Simulation summary

At the SevenNet-0 (machine-learned potential) level, MnNiAs [F-43m] shows an enthalpy of formation of -0.22 eV per atom.
At the DFT (r2SCAN) level, SnHfW2S8 [No. 12] shows an average DOS within approximately ±0.4 eV of the Fermi level of 0.390 states/eV per atom.
According to PBE+D3(BJ), the (0001) surface of Bi2O3 [R-3c] (6.9 Å film) (remark: doubtful: it includes the strain energy of another functional's geometry) has a surface formation energy of 0.59 J/m2.
According to HSE06@PBE, α-quartz SiO2 (0001) (5.4 Å slab) has an electron affinity (EA) of 4.21 eV. As measured, SiO2 (phase not stated) has an electron affinity of 0.9 eV.
According to DFT (r2SCAN), Cd2Th (11-20) [No. 191] (7.5 Å slab) has a surface formation energy of 1.07 J/m2.
At the DFT (PBEsol) level, KLi3PbO4 [P-1] shows a low-frequency dielectric constant of 10.5.
According to PET-OMat-S (machine-learned potential), NiCo2Fe2Ru [No. 107] has an atomic volume of 11.6 Å3/atom.
At the SevenNet-0 (machine-learned potential) level, CoMoSi [No. 216] shows an atomic volume of 14.1 Å3/atom.
At the r2SCAN+D3(BJ) level, a neutral Ga interstitial in Ga2SeS [P-6m2] (32-atom cell) shows a displacement d_max of the most displaced host atom of 0.212 Å.
At the DFT (r2SCAN) level, TiLaGe2 (001) [No. 63] (6.2 Å slab) shows an average DOS within approximately ±0.2 eV of the Fermi level of 1.116 states/eV per atom.
According to revPBE+D3(BJ), ordered InSb0.75P0.25 [No. 215] has an energy of mixing ΔE_mix (reference states: InSb and InP, both in space group F-43m) of 31.69 meV per atom.
At the DFT (PBE) level, Au substituting for Pb in Pb2SnS3 [P-3m1] (1 in 8) shows an a of 4.174 Å, a c lattice constant of 10.42 Å, a doped-site bond distance d_avg, averaged over the 6 nearest neighbours of 2.887 Å and a volume change per atom of -0.863 %.
According to DFT (PBE), ZrCaS3 [No. 62] has a calculated electronic band gap of 0.44 eV.
At the DFT (PBE) level, AlN [No. 216] (remark: doubtful: it includes the strain energy of another functional's geometry) shows an enthalpy of formation of -1.39 eV per atom. Experimentally, AlN (hexagonal, P63mc) has a formation enthalpy of -318 kJ/mol (298 K).
According to rVV10, a neutral Se monovacancy (site 3 of 7) in MoW3Se7Te [No. 8] (24-atom supercell) has a calculated widest band gap in the vicinity of the Fermi level of 0.504 eV and a calculated gap between the highest occupied and lowest unoccupied levels of 0.504 eV.
At the DFT (PBE) level, beta-ZrSi (010) (9.9 Å slab) shows an average DOS within approximately ±0.2 eV of the Fermi level of 0.906 states/eV per atom.